Calculated properties

## ThRh2B2C [I4/mmm], positive charge carriers (holes)
r2SCAN with spin–orbit coupling results
remark: The undoped crystal's own electrons and holes change the coefficient by 10 μV/K or more up to 10²¹ per cm³ at 300 K, up to 10²¹ at 600 K and up to 10²¹ at 900 K, and the second set's often at heavier doping and lower temperature too. Those values, of which some even have their sign reversed, hang on the overlap, and on giving electrons and holes the same relaxation time. r2SCAN can close a real gap
thermoelectric power at 300 K and a carrier density of 1e+18 cm⁻³: 1 uV/K
thermoelectric power at 300 K and a carrier density of 1e+19 cm⁻³: 1 uV/K
thermoelectric power at 300 K and a carrier density of 1e+20 cm⁻³: 1 uV/K
thermoelectric power at 300 K and a carrier density of 1e+21 cm⁻³: 0 uV/K

## alpha-CaAlF5, n-type conduction
r2SCAN with spin–orbit coupling results
thermoelectric power at 300 K and a carrier density of 1e+18 cm⁻³: -422 uV/K
thermoelectric power at 300 K and a carrier density of 1e+19 cm⁻³: -230 uV/K
thermoelectric power at 300 K and a carrier density of 1e+20 cm⁻³: -78 uV/K